- CrIr$_{5}$(010) surface in #65, 22.7 Å film: hybrid DFT (HSE06) magnetization M 0.2 μB per atom